Calculated properties

r²SCAN+rVV10 with HSE06 band edges predicts that rock-salt TbTe (100)/6H SiC (101̄0) (remark: this method failed a lab check: a barrier's change between two metals on one substrate; 4f levels left out) has an n-type SBH of 1.38 eV and a p-type SBH of 1.53 eV.
r²SCAN+rVV10 predicts that cubic LaMg (111) deposited on tetragonal Zr₃GeO₈ (101) (remark: this method failed a lab check: work of separation) has a work of separation (WoS) of 2.06 J m⁻².
r²SCAN+rVV10 gives B2 ErMg (110) deposited on rhombohedral GeSb₂Te₄ (0001) (remark: this method failed a lab check: work of separation) a work of separation (WoS) of 1.71 J m⁻².
HSE predicts that Al_Ga at the InAs/GaSb(001) interface (incorporated dose: 1.33x10^14 at/cm2) has an E(solute at interface) − E(solute in bulk GaSb) of -0.02 eV and a shift in band alignment of InAs with respect to GaSb of -0.01 eV.
r²SCAN+rVV10 gives rock-salt MgO (100) deposited on cubic Fe (100) (remark: this method missed its lab check) a static dielectric constant ε_⊥ of the film perpendicular to its plane of 9.77.
r²SCAN with HSE06 band edges gives a ScNi contact to GaN (0001̄) (remark: this method failed its lab check) an n-type SBH of 0.24 eV and a p-type SBH of 2.91 eV.
r²SCAN+rVV10 with HSE06 band edges predicts that Rh(001) on HfO2(210) (polar orthorhombic hafnia structure) has an n-type SBH of 2.84 eV.
r²SCAN+rVV10 gives P6/mmm ZrB2(0001) on 6H SiC(0001)B a shortest interatomic distance across the interface of 2.44 Å and an interface dipole potential step ΔV of -0.25 eV.
r²SCAN+rVV10 with HSE06 band edges predicts that P63mc CdS(11-20) on P-4m2 AlInP2(100) [zincblende (110)] has a valence band lineup (film measured from the substrate) of -0.99 eV and a conduction band lineup (film measured from the substrate) of -0.98 eV.
r²SCAN+rVV10 predicts that a Pb (111) coating on thortveitite-structured Sc₂Si₂O₇ (110) has a metal–substrate distance of 2.83 Å.
r²SCAN+rVV10 with HSE06 band edges predicts that tetragonal AlInAs₂ (112) [zincblende (110)]/cubic Y₂O₃ (110) has a valence band lineup (film measured from the substrate) of 2.78 eV and a conduction band lineup (film measured from the substrate) of -1.50 eV.
r²SCAN+rVV10 gives P41212 TeO2(101) on P63/mmc Ti(10-10), which rearranged (remark: this method missed its lab check) a film ε_∞,zz (z along the surface normal) of 5.25.
r²SCAN+rVV10 gives CoAl(110) on Ta-ended TaB2(0001) (aluminium diboride structure) an interfacial cleavage energy of 5.04 J m⁻², a work of adhesion (capped at twice the metal surface energy) of 5.04 J m⁻², a Young's contact angle of 27 ° and a metal–substrate distance of 2.11 Å.
r²SCAN gives a ZrOs₂ contact to SiGe (001) an interface energy E_int of 0.29 J m⁻².
r²SCAN with hybrid band edges gives amorphous Sc0.8Ga0.2O1.5 on GaN (remark: a learned potential made the glass; this method failed a lab check: barrier for electrons) an electron tunneling barrier of 1.533 eV.
r²SCAN+rVV10 predicts that P-4m2 InGaSb2(100) [zincblende (110)] on F-43m GaAs(110) has a work of separation (WoS) of 0.70 J m⁻², a shortest interatomic distance across the interface of 2.39 Å and an interface dipole potential step ΔV of -0.41 eV.